Calculated properties

Calculations on F-43m InSb(110) on F-43m SiGe(110), fit 2 with r2SCAN+rVV10 with HSE06 band edges yield a valence band offset (InSb relative to SiGe) of -0.224 eV and a conduction band offset (InSb relative to SiGe) of -1.14 eV. Calculations on a Fm-3m BaS(100)/Pmn2_1 Te2SO7(010) heterostructure with r2SCAN+rVV10 with HSE06 band edges yield a valence band offset (BaS relative to Te2SO7) of 3.89 eV and a conduction band offset (BaS relative to Te2SO7) of 2.13 eV. With r2SCAN+rVV10 with HSE06 band edges, we obtain for a P-4m2 AlInAs2(112) [zincblende (110)]/Ia-3 Dy2O3(110) heterostructure (remark: 4f levels left out) a valence band offset (AlInAs2 relative to Dy2O3) of 2.58 eV and a conduction band offset (AlInAs2 relative to Dy2O3) of -1.51 eV. With r2SCAN+rVV10 with HSE06 band edges, we obtain for Aea2 Si2CN4(100) on P212121 ZnO2H2(001) a valence band offset (Si2CN4 relative to ZnO2H2) of 0.927 eV and a conduction band offset (Si2CN4 relative to ZnO2H2) of 1.77 eV. Calculations on a Pbca HfO2(011)/P2_1/c Mg3P2O8(011) heterostructure with r2SCAN+rVV10 with HSE06 band edges yield a valence band offset (HfO2 relative to Mg3P2O8) of 0.542 eV and a conduction band offset (HfO2 relative to Mg3P2O8) of -0.693 eV. Calculations on I-42d AgGaS2(101) on F-43m BeTe(110) with r2SCAN+rVV10 with HSE06 band edges yield a valence band offset (AgGaS2 relative to BeTe) of -0.926 eV and a conduction band offset (AgGaS2 relative to BeTe) of -1.04 eV. Calculations on a Pna2_1 BiInO3(010)/R-3 Ba2BiSbO6(11-20) heterostructure with r2SCAN+rVV10 with HSE06 band edges yield a valence band offset (BiInO3 relative to Ba2BiSbO6) of -0.764 eV and a conduction band offset (BiInO3 relative to Ba2BiSbO6) of 0.373 eV. With r2SCAN+rVV10 with HSE06 band edges, we obtain for a Pm-3m Ca3SnO(110)/F-43m GaP(110) heterostructure a valence band offset (Ca3SnO relative to GaP) of 1.85 eV and a conduction band offset (Ca3SnO relative to GaP) of -0.117 eV. Calculations on a P2/c ScNbO4(010)/Fm-3m BaTe(100) heterostructure with r2SCAN+rVV10 with HSE06 band edges yield a valence band offset (ScNbO4 relative to BaTe) of -3.20 eV and a conduction band offset (ScNbO4 relative to BaTe) of -0.104 eV. Calculations on a Pnnm InS(100)/I-42d CuAlS2(101) heterostructure with r2SCAN+rVV10 with HSE06 band edges yield a valence band offset (InS relative to CuAlS2) of -0.643 eV and a conduction band offset (InS relative to CuAlS2) of -1.89 eV. With r2SCAN+rVV10 with HSE06 band edges, we obtain for a P6_3/mmc MoTe2(0001)/C2/m As2Te3(001) heterostructure a valence band offset (MoTe2 relative to As2Te3) of -0.375 eV and a conduction band offset (MoTe2 relative to As2Te3) of 0.168 eV. Calculations on a P-3m1 CaMg2As2(0001)/C2/c GdNbO4(010) heterostructure with r2SCAN+rVV10 with HSE06 band edges (remark: 4f levels left out) yield a valence band offset (CaMg2As2 relative to GdNbO4) of 4.60 eV and a conduction band offset (CaMg2As2 relative to GdNbO4) of 1.25 eV. Calculations on a F-43m BeTe(100)/I4/mmm BaO2(001) heterostructure with r2SCAN+rVV10 with HSE06 band edges yield a valence band offset (BeTe relative to BaO2) of 2.12 eV and a conduction band offset (BeTe relative to BaO2) of 0.648 eV. Calculations on a F-43m ZnSe(110)/Pbcn CaNb2O6(100) heterostructure with r2SCAN+rVV10 with HSE06 band edges yield a valence band offset (ZnSe relative to CaNb2O6) of 1.82 eV and a conduction band offset (ZnSe relative to CaNb2O6) of -1.12 eV. With r2SCAN+rVV10 with HSE06 band edges, we obtain for P212121 Ag2SiO3(001) on Fm-3m RbCl(100) a valence band offset (Ag2SiO3 relative to RbCl) of 1.43 eV and a conduction band offset (Ag2SiO3 relative to RbCl) of -2.85 eV. Calculations on a P6_3/mmc WS2(0001)/P31c Si3N4(10-10) heterostructure with r2SCAN+rVV10 with HSE06 band edges yield a valence band offset (WS2 relative to Si3N4) of 0.210 eV and a conduction band offset (WS2 relative to Si3N4) of -4.43 eV.